the (0 0 1) LaRhSi₂ surface [Cmcm] (8.4 Å thick film) was studied in DFT-HSE06 (remark: doubtful: it includes the strain energy of another functional's geometry), where its surface formation energy equals 1.3 J/m2.